Simulation summary

| Compound | Space group | Case | Functional | Calculated electronic band gap [eV] |
|---|---|---|---|---|
| CaAuAs(11-20) surface | P6_3mc | 8.8 Å thick film | hybrid DFT (HSE06) | 1.15 |